Task: estimate the PBE result for YHF$_2$ (space group No. 123).
Answer: lowest q = 0 optical phonon frequency ν$_{opt}$ (minus sign if imaginary) 85.60 cm-1

Q: What does MACE-MPA-0 (machine-learned potential) give for Al6P5As (space group P3m1)?
A: The lowest q = 0 optical phonon frequency ν$_{opt}$ (minus sign if imaginary) is 57.67 cm-1.

Task: estimate the PET-MAD-S 1.6 (machine-learned potential) result for PbSi3C2Ge2 (space group Cm).
Answer: lowest q = 0 optical phonon frequency ν$_{opt}$ (minus sign if imaginary) 35.75 cm-1

Q: What does PBEsol give for SiGe (space group Ama2) (-1.6% uniaxial strain along [100])?
A: The lowest q = 0 optical phonon frequency ν$_{opt}$ (minus sign if imaginary) is 62.59 cm-1.

Q: What does PBE give for CuAu-ordered In$_{0.5}$Ga$_{0.5}$P?
A: The lowest q = 0 optical phonon frequency ν$_{opt}$ (minus sign if imaginary) is 80.57 cm-1.

Task: estimate the optB88-vdW result for ordered W$_{0.5}$Mo$_{0.5}$Te$_2$ (space group No. 187) (+1% biaxial strain in the (0001) plane).
Answer: lowest q = 0 optical phonon frequency ν$_{opt}$ (minus sign if imaginary) 19.64 cm-1

Task: estimate the PBE result for ScCu$_2$GaO$_4$ (space group No. 164).
Answer: lowest q = 0 optical phonon frequency ν$_{opt}$ (minus sign if imaginary) 50.11 cm-1 and mean clamped-ion dielectric constant 5.904

Task: estimate the LDA result for AlAs (space group No. 194).
Answer: lowest q = 0 optical phonon frequency ν$_{opt}$ (minus sign if imaginary) -133.1 cm-1

Task: estimate the PBEsol result for hexagonal HfB$_2$.
Answer: lowest q = 0 optical phonon frequency ν$_{opt}$ (minus sign if imaginary) 452.0 cm-1

Task: estimate the PET-MAD-S 1.6 (machine-learned potential) result for TiSiO$_4$ (space group No. 65).
Answer: lowest q = 0 optical phonon frequency ν$_{opt}$ (minus sign if imaginary) 113.8 cm-1

Task: estimate the LDA result for Al2AsSb (space group P4/mmm).
Answer: lowest q = 0 optical phonon frequency ν$_{opt}$ (minus sign if imaginary) -44.90 cm-1

Q: What does PET-MAD-S 1.6 (machine-learned potential) give for HfW3Ge2Si6 (space group Cm)?
A: The lowest q = 0 optical phonon frequency ν$_{opt}$ (minus sign if imaginary) is 100.3 cm-1.

Q: What does PET-OMAD-S (machine-learned potential) give for ordered W$_{0.5}$Mo$_{0.5}$Si$_2$ (space group No. 65) (+3% biaxial strain in the (100) plane)?
A: The lowest q = 0 optical phonon frequency ν$_{opt}$ (minus sign if imaginary) is 158.4 cm-1.

Q: What does r2SCAN give for Ba$_3$BPO$_3$ (space group No. 194)?
A: The lowest q = 0 optical phonon frequency ν$_{opt}$ (minus sign if imaginary) is 46.42 cm-1, the mean clamped-ion dielectric constant is 4.698 and the static refractive index n(0) averaged over directions is 2.167.

Q: What does PBE give for MgCdSTe (space group R3m) (+1% biaxial strain in the (11-20) plane)?
A: The lowest q = 0 optical phonon frequency ν$_{opt}$ (minus sign if imaginary) is 53.94 cm-1.

Q: What does r2SCAN give for VN (space group No. 194)?
A: The lowest q = 0 optical phonon frequency ν$_{opt}$ (minus sign if imaginary) is 281.3 cm-1.

Task: estimate the PBEsol result for SbBP$_2$ (space group No. 156) (on the lattice of AlBP2).
Answer: lowest q = 0 optical phonon frequency ν$_{opt}$ (minus sign if imaginary) -121.0 cm-1

Task: estimate the PET-OMAD-S (machine-learned potential) result for ordered Cd$_{0.5}$Hg$_{0.5}$Te (space group No. 156).
Answer: lowest q = 0 optical phonon frequency ν$_{opt}$ (minus sign if imaginary) 19.40 cm-1

Task: estimate the SevenNet-0 (machine-learned potential) result for ScGaTa$_2$O$_8$ (space group No. 44).
Answer: lowest q = 0 optical phonon frequency ν$_{opt}$ (minus sign if imaginary) 92.90 cm-1

Task: estimate the PET-OMat-S (machine-learned potential) result for Zn$_2$MnGe$_2$ (space group No. 44).
Answer: lowest q = 0 optical phonon frequency ν$_{opt}$ (minus sign if imaginary) 24.74 cm-1

Q: What does r2SCAN give for ordered SnSe$_{0.75}$S$_{0.25}$ (space group No. 221)?
A: The lowest q = 0 optical phonon frequency ν$_{opt}$ (minus sign if imaginary) is -103.2 cm-1.

Q: What does AM05 give for Li3LaPBi (space group P3m1, No. 156)?
A: The lowest q = 0 optical phonon frequency ν$_{opt}$ (minus sign if imaginary) is 79.29 cm-1.

Q: What does PET-OMat-S (machine-learned potential) give for WC-type NbN (space group P-6m2) (+1.2% shear strain between [1-100] and [11-20])?
A: The lowest q = 0 optical phonon frequency ν$_{opt}$ (minus sign if imaginary) is 517.9 cm-1.

Q: What does GFN1-xTB (tight binding) give for SiC (space group No. 166)?
A: The lowest q = 0 optical phonon frequency ν$_{opt}$ (minus sign if imaginary) is 202.3 cm-1.

Q: What does MACE-MPA-0 (machine-learned potential) give for VNbC$_2$ (space group No. 187)?
A: The lowest q = 0 optical phonon frequency ν$_{opt}$ (minus sign if imaginary) is 105.6 cm-1.

Task: estimate the PET-MAD-S 1.6 (machine-learned potential) result for ordered Ga$_{0.5}$Al$_{0.5}$As$_{0.5}$Sb$_{0.5}$ (space group No. 25).
Answer: lowest q = 0 optical phonon frequency ν$_{opt}$ (minus sign if imaginary) 74.60 cm-1

Task: estimate the PBEsol result for La$_2$ReO$_5$ (space group No. 85).
Answer: lowest q = 0 optical phonon frequency ν$_{opt}$ (minus sign if imaginary) 66.63 cm-1

Q: What does PW91 give for α-Mg$_3$Sb$_2$ (-3% biaxial strain in the (10-10) plane)?
A: The lowest q = 0 optical phonon frequency ν$_{opt}$ (minus sign if imaginary) is 74.13 cm-1.

Q: What does SevenNet-l3i5 (machine-learned potential) give for CuPbAlAs$_2$ (space group No. 47)?
A: The lowest q = 0 optical phonon frequency ν$_{opt}$ (minus sign if imaginary) is -51.67 cm-1.

Task: estimate the GFN1-xTB (tight binding) result for ordered AlP$_{0.25}$As$_{0.75}$ (space group No. 6).
Answer: lowest q = 0 optical phonon frequency ν$_{opt}$ (minus sign if imaginary) 46.54 cm-1

Task: estimate the PBEsol result for LaOI (space group No. 129).
Answer: lowest q = 0 optical phonon frequency ν$_{opt}$ (minus sign if imaginary) 59.27 cm-1, mean clamped-ion dielectric constant 4.926, static refractive index n(0) averaged over directions 2.220 and optical anisotropy Δn (n$_e$ − n$_o$) -0.158

Task: estimate the LDA result for InAl$_2$Sb$_3$ (space group No. 119).
Answer: lowest q = 0 optical phonon frequency ν$_{opt}$ (minus sign if imaginary) 47.19 cm-1